DFT results

According to B3LYP-D4/C-PCM with 12 explicit outer waters, aqueous [La(C2H4O7P2)(H2O)5]⁻ (dodecahedral, singlet, ligand bound by 3 phosphoryl O, protonated at alcohol O; ligand, in any protonation state: 1-hydroxyethane-1,1-diphosphonate) has a mean La–O_phosphoryl distance of 2.558 angstrom, a d_avg(La–OH₂) of 2.672 angstrom, a number of hydrogen bonds accepted from the solute by outer-shell water molecules of 6 and a nHB accepted from outer-shell waters of 11.